Simulation summary

Compound, Space group, Functional, Energy of formation [eV/atom]
RbZr4N5, "R-3m, No. 166", r2SCAN, -1.7